r2SCAN+rVV10 gives a surface Zn atom (bonded to 3 O, and to C of the adsorbate; 1.2 Å below the adsorbate-free surface's top heavy atom) beside intact adsorbed acetylacetone (enol) on hydroxylated wurtzite ZnO(0001) surface with 5.6 OH per nm² in bridge sites (coverage 0.92 per nm²) (remark: the slab has an unscreened polarization field; at best metastable, as a reacted form is lower; a bond of the surface opens) a shortest bond length Zn-O of 1.96 Å, a longest bond length Zn-O of 2.01 Å and a bond length Zn-C (to the adsorbate) of 2.13 Å.

r2SCAN+rVV10 gives a surface Zn atom (bonded to 3 O, and to N of the adsorbate; 1.0 Å below the adsorbate-free surface's top heavy atom) beside the adsorbed product of the step Hf(NMe2)3* → Hf(NMe2)2* + NMe2* (earlier: Hf(NMe2)4 dissociates at its bond to NMe2) on bare a-InGaZnO4 (coverage 0.86 per nm²) (remark: one small patch, and a learned potential made the glass; the product may have lower forms) a shortest bond length Zn-O of 1.86 Å, a longest bond length Zn-O of 2.22 Å and a bond length Zn-N (to the adsorbate) of 2.02 Å.